r2SCAN meta-GGA predicts that Co7Ge (space group Fm-3m) has a mass density of 9.013 g/cc, an average nearest-neighbor distance of 2.509 angstrom, a cell length a of 7.097 angstrom and an average distance from the Ge site to its 12 nearest neighbors of 2.509 angstrom.
r²SCAN+D3(BJ) predicts that InNbS3 (space group P21/m) has a mass density of 5.153 g/cc, an average nearest-neighbor distance of 2.622 angstrom, a cell length a of 7.717 angstrom, a lattice constant b of 3.352 angstrom, a unit cell dimension c of 8.104 angstrom and a β (conventional cell) of 110.9 deg.
r2SCAN meta-GGA predicts that Ca2YSe3 (space group P-3m1) has a mass density of 4.469 g/cc, an average nearest-neighbor distance of 2.920 angstrom, a cell length a of 4.127 angstrom, a unit cell dimension c of 10.22 angstrom and an average distance from the Se site to its 6 nearest neighbors of 2.930 angstrom.
r2SCAN meta-GGA gives In2RuAlO6 (space group R-3) a mass density of 6.935 g/cc, an average nearest-neighbor distance of 1.962 angstrom, a cell length a of 5.343 angstrom, a unit cell dimension c of 13.18 angstrom and an average distance from the In site to its 6 nearest neighbors of 2.251 angstrom.
DFT (PBEsol) predicts that LaBiS (space group P4/nmm) has a mass density of 7.797 g/cc, an average nearest-neighbor distance of 2.895 angstrom, a cell length a of 4.249 angstrom, a unit cell dimension c of 8.963 angstrom and an average distance from the Bi site to its 2 nearest neighbors of 3.005 angstrom.
rev-vdW-DF2 predicts that PSeCl (space group P21/m) has a mass density of 3.536 g/cc, an average nearest-neighbor distance of 2.460 angstrom, a cell length a of 6.142 angstrom, a lattice constant b of 3.607 angstrom, a unit cell dimension c of 6.164 angstrom and a β (conventional cell) of 90.32 deg.
r2SCAN meta-GGA gives Ta2Se5 (space group C2/c) a mass density of 7.219 g/cc, an average nearest-neighbor distance of 2.435 angstrom, a cell length a of 15.77 angstrom, a lattice constant b of 6.558 angstrom, a unit cell dimension c of 6.960 angstrom and a β (conventional cell) of 104.7 deg.
r2SCAN meta-GGA predicts that Mn2AgSnTe4 (space group I-42m) has a mass density of 5.263 g/cc, an average nearest-neighbor distance of 2.759 angstrom, a cell length a of 6.460 angstrom, a unit cell dimension c of 12.81 angstrom and an average distance from the Te site to its 4 nearest neighbors of 2.792 angstrom.